Computed values

Nb2 Ru3 Ti2 W1 [#99], P4mm ordering, 33% unlike pairs
functional: MACE-MPA-0 (machine-learned potential)
energy relative to the P4mm ordering with 17% unlike pairs: -19.75 meV atom⁻¹